At the DFT (r2SCAN) level, WRu3CoSi5 (110) (space group P4mm) (6.2 Å slab) shows a mean nearest-neighbour distance of 2.439 Å, a film thickness (nucleus to nucleus) of 4.324 Å and a smallest interatomic separation of 2.260 Å.

At the DFT (r2SCAN) level, Mo (001) (space group Pm-3n) (10.6 Å slab) shows a mean nearest-neighbour distance of 2.523 Å, a film thickness (nucleus to nucleus) of 9.712 Å and a smallest interatomic separation of 2.336 Å.

According to DFT (r2SCAN), Rh2Sn (001) (space group Pnma) (16.0 Å slab) has a mean nearest-neighbour distance of 2.649 Å, a film thickness (nucleus to nucleus) of 14.59 Å and a smallest interatomic separation of 2.517 Å.

According to DFT (r2SCAN), LaYGa2Al2 (11-20) (space group P-3m1) (4.3 Å slab) has a mean nearest-neighbour distance of 2.710 Å, a film thickness (nucleus to nucleus) of 3.245 Å and a smallest interatomic separation of 2.535 Å.

At the DFT (r2SCAN) level, Nb2CoSi2 (010) (space group C2/m) (7.3 Å slab) shows a mean nearest-neighbour distance of 2.360 Å, a film thickness (nucleus to nucleus) of 6.006 Å and a smallest interatomic separation of 2.147 Å.

According to DFT (r2SCAN), BaPtGe (001) (space group P213) (6.7 Å slab) has a mean nearest-neighbour distance of 2.614 Å, a film thickness (nucleus to nucleus) of 5.333 Å and a smallest interatomic separation of 2.383 Å.

At the DFT (r2SCAN) level, Cd2SSe (110) (space group I41/amd) (3.9 Å slab) shows a mean nearest-neighbour distance of 2.523 Å, a film thickness (nucleus to nucleus) of 2.486 Å and a smallest interatomic separation of 2.497 Å.

According to DFT (r2SCAN), PtPd5 (100) (space group C2/m) (4.5 Å slab) has a mean nearest-neighbour distance of 2.725 Å, a film thickness (nucleus to nucleus) of 2.403 Å and a smallest interatomic separation of 2.718 Å.

At the DFT (r2SCAN) level, Sr2Au3Ga6 (10-10) (space group P-62m) (6.8 Å slab) shows a mean nearest-neighbour distance of 2.675 Å, a film thickness (nucleus to nucleus) of 4.622 Å and a smallest interatomic separation of 2.448 Å.

According to DFT (r2SCAN), HfPdSi (010) (space group P21/m) (3.9 Å slab) has a mean nearest-neighbour distance of 2.512 Å, a film thickness (nucleus to nucleus) of 3.242 Å and a smallest interatomic separation of 2.398 Å.

According to hybrid DFT (HSE06), Cd3HgS4 (110) (space group Pmn21) (10.8 Å slab) has a mean nearest-neighbour distance of 2.490 Å, a film thickness (nucleus to nucleus) of 10.31 Å and a smallest interatomic separation of 2.411 Å.

At the DFT (PBEsol) level, the (11-20) surface of Co3Ag2Cu2 (space group R3m) (3.9 Å film) shows a mean nearest-neighbour distance of 2.407 Å, a film thickness (nucleus to nucleus) of 2.986 Å and a smallest interatomic separation of 2.099 Å.

According to DFT (PBEsol), a (100) thin film of SrAu2Al2 (thickness ≈ 9 Å, indices referred to the ordered cell, Ge substituted for the outermost Al) has a mean nearest-neighbour distance of 2.692 Å, a thickness excluding van der Waals radii of 6.614 Å and a distance from a substituted site to the nearest host atom in the film of 2.562 Å.

According to DFT (PBEsol), Ba2AgIn2 (010) (space group C2/m) (5.2 Å slab) has a mean nearest-neighbour distance of 2.932 Å, a film thickness (nucleus to nucleus) of 3.758 Å and a smallest interatomic separation of 2.715 Å.

According to DFT (r2SCAN), Mg6Pd5Sn (010) (space group Immm) (10.0 Å slab) has a mean nearest-neighbour distance of 2.700 Å, a film thickness (nucleus to nucleus) of 9.703 Å and a smallest interatomic separation of 2.629 Å.

According to DFT (r2SCAN), Rh8Cu (110) (space group I4/mmm) (22.6 Å slab) has a mean nearest-neighbour distance of 2.639 Å, a film thickness (nucleus to nucleus) of 20.65 Å and a smallest interatomic separation of 2.586 Å.

According to hybrid DFT (HSE06), the (010) surface of Cd3ZnS3Te (space group Cm) (8.3 Å film) has a mean nearest-neighbour distance of 2.443 Å, a film thickness (nucleus to nucleus) of 7.331 Å and a smallest interatomic separation of 2.277 Å.

According to DFT (r2SCAN), La3Au2Si4 (010) (space group C2/m) (4.2 Å slab) has a mean nearest-neighbour distance of 2.608 Å, a film thickness (nucleus to nucleus) of 2.277 Å and a smallest interatomic separation of 2.371 Å.

According to DFT (r2SCAN), Sc5In2Al (100) (space group I4/mmm) (6.7 Å slab) has a mean nearest-neighbour distance of 3.010 Å, a film thickness (nucleus to nucleus) of 4.657 Å and a smallest interatomic separation of 2.858 Å.

According to DFT (r2SCAN), Fe6Pt5Ni (001) (space group Immm) (5.6 Å slab) has a mean nearest-neighbour distance of 2.591 Å, a film thickness (nucleus to nucleus) of 3.814 Å and a smallest interatomic separation of 2.564 Å.

At the DFT (r2SCAN) level, the (010) surface of La2PtSn2 (space group C2/m) (4.6 Å film) shows a mean nearest-neighbour distance of 2.817 Å, a film thickness (nucleus to nucleus) of 3.482 Å and a smallest interatomic separation of 2.748 Å.

At the hybrid DFT (HSE06) level, Mg2SeTe (110) (space group P4/mmm) (14.3 Å slab) shows a mean nearest-neighbour distance of 2.765 Å, a film thickness (nucleus to nucleus) of 12.12 Å and a smallest interatomic separation of 2.587 Å.

According to DFT (r2SCAN), Au4Cu5Zn (010) (space group C2/m) (5.8 Å slab) has a mean nearest-neighbour distance of 2.614 Å, a film thickness (nucleus to nucleus) of 4.011 Å and a smallest interatomic separation of 2.556 Å.

According to DFT (PBEsol), the (110) surface of MgGa5 (space group C2/m) (11.0 Å film) has a mean nearest-neighbour distance of 2.754 Å, a film thickness (nucleus to nucleus) of 9.403 Å and a smallest interatomic separation of 2.717 Å.

According to DFT (r2SCAN), the (100) surface of Sc2Pd2Ga (space group Immm) (6.4 Å film) has a mean nearest-neighbour distance of 2.606 Å, a film thickness (nucleus to nucleus) of 4.270 Å and a smallest interatomic separation of 2.535 Å.

At the DFT (r2SCAN) level, the (110) surface of half-Heusler ScNiSb (space group F-43m) (10.7 Å film) shows a mean nearest-neighbour distance of 2.552 Å, a film thickness (nucleus to nucleus) of 8.873 Å and a smallest interatomic separation of 2.423 Å.

According to DFT (r2SCAN), In3Ga2As4Sb (11-20) (space group R3m) (8.5 Å slab) has a mean nearest-neighbour distance of 2.541 Å, a film thickness (nucleus to nucleus) of 7.816 Å and a smallest interatomic separation of 2.424 Å.

At the DFT (r2SCAN) level, Sc2Zr2N3 (001) (space group C2/m) (10.9 Å slab) shows a mean nearest-neighbour distance of 2.161 Å, a film thickness (nucleus to nucleus) of 9.226 Å and a smallest interatomic separation of 2.081 Å.

At the DFT (PBEsol) level, VPd2 (100) (space group Immm) (4.0 Å slab) shows a mean nearest-neighbour distance of 2.526 Å, a film thickness (nucleus to nucleus) of 2.680 Å and a smallest interatomic separation of 2.122 Å.

According to DFT (PBEsol), a (10-10) film of Pd2Ga2Al (about 11 Å thick (on the ordered crystal's own axes), with Tl for the outermost Ga) has a mean nearest-neighbour distance of 2.517 Å, a thickness excluding van der Waals radii of 10.98 Å and a distance from a substituted site to the nearest host atom in the film of 2.642 Å.

According to DFT (r2SCAN), the (101) surface of Ta4MnSi (space group P4/mcc) (5.8 Å film) has a mean nearest-neighbour distance of 2.489 Å, a film thickness (nucleus to nucleus) of 4.269 Å and a smallest interatomic separation of 2.343 Å.

According to DFT (r2SCAN), MgHg3SeTe3 (11-20) (space group R3m) (9.1 Å slab) has a mean nearest-neighbour distance of 2.707 Å, a film thickness (nucleus to nucleus) of 7.694 Å and a smallest interatomic separation of 2.579 Å.